Calculated properties

Q: What does DFT (PBEsol) give for the (112) surface of B2C2Y (P4/mbm, #127)?
A: The surface formation energy is 2.0 J/m^2.

Q: What does DFT (r2SCAN) give for the (130) surface of RbPt4Si4 (I4/m)?
A: The surface formation energy is 1.0 J/m^2.

Q: What does r2SCAN+rVV10 give for the (001) surface of Ca5N5U (C2/m, #12)?
A: The surface formation energy is 1.0 J/m^2.

Q: What does DFT (r2SCAN) give for the (121) surface of orthorhombic BaO3Pb?
A: The surface formation energy is 0.9 J/m^2.